clean GaP(001)-(2×4), heterodimer-terminated, reaction H2S(g) → SH* + H* (dissociative adsorption; SH goes to the Ga atom and H to the P atom) at the two atoms of one dimer (bare Ga and bare P), 2.36 nm² supercell by r²SCAN+rVV10 => post-reaction bond distance R(S-Ga) of the newly formed bond 2.25 Å, post-reaction bond distance R(H-P) of the newly formed bond 1.41 Å